r2SCAN meta-GGA run on Sn7AuHf10 (P-31m) finished: nearest-neighbour Hf–Au distance = 2.83 angstrom, nearest-neighbour Hf–Sn distance = 2.84 angstrom, Hf–Hf nearest-neighbor distance = 2.93 angstrom
r2SCAN+rVV10 run on K3BiSc2Se6 (C2/m) finished: nearest-neighbour Sc–Se distance = 2.75 angstrom, nearest-neighbour Bi–Se distance = 2.91 angstrom, nearest-neighbour K–Se distance = 3.16 angstrom
r2SCAN meta-GGA run on Zn2CuIr (P4/mmm) finished: nearest-neighbour Cu–Zn distance = 2.61 angstrom, nearest-neighbour Ir–Zn distance = 2.61 angstrom
r2SCAN meta-GGA run on CsNa2Si17 (Fd-3m) finished: Si–Si nearest-neighbor distance = 2.36 angstrom, nearest-neighbour Na–Si distance = 3.20 angstrom, nearest-neighbour Cs–Si distance = 3.95 angstrom
r2SCAN meta-GGA run on PaRbCs2O4 (P2/m) finished: nearest-neighbour Pa–O distance = 2.03 angstrom, nearest-neighbour Rb–O distance = 2.81 angstrom, nearest-neighbour Cs–O distance = 2.95 angstrom
r2SCAN meta-GGA run on NaCaY(SO4)3 (R3c) finished: nearest-neighbour S–O distance = 1.46 angstrom, nearest-neighbour Y–O distance = 2.23 angstrom, nearest-neighbour Ca–O distance = 2.26 angstrom, nearest-neighbour Na–O distance = 2.53 angstrom
r2SCAN meta-GGA run on LaSeO4Cl (C2/m) finished: nearest-neighbour Se–O distance = 1.62 angstrom, nearest-neighbour La–O distance = 2.44 angstrom, nearest-neighbour La–Cl distance = 2.81 angstrom
r2SCAN meta-GGA run on ScCu3Ga2 (P63/mmc) finished: nearest-neighbour Cu–Ga distance = 2.45 angstrom, nearest-neighbour Sc–Cu distance = 2.73 angstrom
r2SCAN meta-GGA run on HfGd2N3 (P-3m1) finished: nearest-neighbour Hf–N distance = 2.29 angstrom, nearest-neighbour Gd–N distance = 2.42 angstrom
r2SCAN meta-GGA run on Sr2BeP2 (Cmc21) finished: nearest-neighbour Be–P distance = 2.13 angstrom, nearest-neighbour Sr–P distance = 3.02 angstrom
r2SCAN+rVV10 run on C11H24N2O4 (P1) finished: nearest-neighbour H–N distance = 1.03 angstrom, nearest-neighbour C–H distance = 1.09 angstrom, nearest-neighbour C–O distance = 1.26 angstrom
r2SCAN meta-GGA run on Pa2MnMgO8 (C2) finished: nearest-neighbour Mn–O distance = 1.88 angstrom, nearest-neighbour Mg–O distance = 2.02 angstrom, nearest-neighbour Pa–O distance = 2.11 angstrom
r2SCAN meta-GGA run on Ag6LaCa5 (Cmmm) finished: nearest-neighbour Ca–Ag distance = 3.18 angstrom, nearest-neighbour La–Ag distance = 3.20 angstrom
r2SCAN meta-GGA run on LaFeNi2 (R-3m) finished: nearest-neighbour Fe–Ni distance = 2.40 angstrom, nearest-neighbour La–Ni distance = 2.85 angstrom
r2SCAN meta-GGA run on Ti3Nb (Pmmn) finished: nearest-neighbour Ti–Nb distance = 2.75 angstrom, Ti–Ti nearest-neighbor distance = 2.77 angstrom
r2SCAN+rVV10 run on Hg2FrF7 (Cmmm) finished: nearest-neighbour Hg–F distance = 2.03 angstrom, nearest-neighbour Fr–F distance = 3.20 angstrom
r2SCAN meta-GGA run on Au6PdCr (P4/mmm) finished: Au–Au nearest-neighbor distance = 2.88 angstrom, nearest-neighbour Cr–Au distance = 2.88 angstrom, nearest-neighbour Pd–Au distance = 2.88 angstrom
r2SCAN+rVV10 run on C6H5N3O3 (P21/c) finished: nearest-neighbour H–N distance = 1.07 angstrom, nearest-neighbour C–H distance = 1.08 angstrom, nearest-neighbour C–N distance = 1.16 angstrom, nearest-neighbour O–N distance = 1.24 angstrom, C–C nearest-neighbor distance = 1.38 angstrom
r2SCAN meta-GGA run on VNbSi2As2 (P4mm) finished: Si–Si nearest-neighbor distance = 2.44 angstrom, nearest-neighbour V–Si distance = 2.55 angstrom, nearest-neighbour V–As distance = 2.62 angstrom, nearest-neighbour Nb–Si distance = 2.66 angstrom, nearest-neighbour Nb–As distance = 2.67 angstrom
r2SCAN meta-GGA run on PtV3C (Imma) finished: nearest-neighbour V–C distance = 1.98 angstrom, nearest-neighbour V–Pt distance = 2.79 angstrom
r2SCAN meta-GGA run on GaFe4V3 (R-3m) finished: nearest-neighbour V–Fe distance = 2.45 angstrom, nearest-neighbour Fe–Ga distance = 2.57 angstrom
r2SCAN meta-GGA run on In2Ni8P (P4/mmm) finished: nearest-neighbour Ni–P distance = 2.22 angstrom, Ni–Ni nearest-neighbor distance = 2.53 angstrom, nearest-neighbour Ni–In distance = 2.59 angstrom
r2SCAN+rVV10 run on CuLaSrSe3 (Cmcm) finished: nearest-neighbour Cu–Se distance = 2.45 angstrom, nearest-neighbour La–Se distance = 2.97 angstrom, nearest-neighbour Sr–Se distance = 3.12 angstrom
r2SCAN+rVV10 run on C2H4NaO6P (P2/c) finished: nearest-neighbour H–O distance = 1.02 angstrom, nearest-neighbour H–C distance = 1.09 angstrom, nearest-neighbour C–O distance = 1.22 angstrom, nearest-neighbour P–O distance = 1.50 angstrom, nearest-neighbour Na–O distance = 2.30 angstrom